First-principles data

Within ωB97M-V/SMD//B3LYP-D4, the bond-cleaving attack of HF, accompanied by HCl, on the Si–N bond of the Si3N4 cluster model Si(NHSiH3)F2-NHSiH3 in water (3 further explicit waters, etchant at 1 mol/L, its parts already together, associative path) (remark: this method missed its lab check; ωB97M-V's Si-N barriers are far below those from measured etch rates) is found to have a gas-phase electronic energy term in the Gibbs free energy barrier ΔG‡ at 25 °C of 105.5 kJ/mol, a ΔΔG‡_solv (continuum model, 25 °C) of -29.8 kJ/mol, a zero-point energy contribution to the Gibbs free energy of activation at 25 °C of -12.1 kJ/mol, a thermal contribution to the activation enthalpy (excluding zero-point energy) at 25 °C of 3.5 kJ/mol and a −TΔS contribution to ΔG‡ at 25 °C of -10.1 kJ/mol.